{"formula": "clean MgO(100) surface", "case": "etch step *MgCl + HCl(g) → *MgCl-Cl + H (on 1 O) (HCl splitting its H-Cl bond; once the site has reacted with 1 HCl), 1.41 nm² slab model", "xc": "r2SCAN+rVV10", "remark": "not checked against measurements", "E_ads of the reactant (negative if bound) [eV]": -0.77}
{"formula": "an O vacancy near the interface of monoclinic ZrO2(001) on amorphous SiO2", "case": "0.6 Å into the amorphous SiO2 from interface 2, at a site bonded to 1 Si + 1 Zr", "xc": "HSE", "remark": "one site in one model", "total spin magnetic moment (q = -2) [μB]": 0.00, "shortest interatomic distance across the vacant site, Si-Zr, for charge state q = -2 [Å]": 2.79}
{"formula": "IrSi", "sg": "Pnma", "case": "He trapped at a vacancy of Si, He next to 6 Ir and 2 Si", "xc": "r²SCAN", "He LVM energy (lowest of 3 modes, fixed host) [meV]": 37, "He LVM energy (middle of 3 modes, fixed host) [meV]": 47, "highest He vibrational frequency ħω in the rigid-lattice approximation [meV]": 55}
{"formula": "amorphous Ga2O3", "case": "reaction Ga-O + H2 → Ga-H + H-O of one molecule with one Ga-O bond, at one 1.84 Å bond picked as typical, with the attacked Ga bonded to 5 O, and the leaving O to 3 Ga at angles of 99° and 129° to the bond, in the product", "xc": "r2SCAN+rVV10", "remark": "a learned potential made the glass; reducing the cations instead may be far more favourable; the attacked bond doesn't fully break", "net Bader charge of the gallium atom under attack [e]": 1.84, "net atomic charge of the leaving O from Bader analysis [e]": -1.29, "Bader charge on the attacking H atom of the molecule [e]": -0.45, "Bader charge of the transferred hydrogen [e]": 0.62}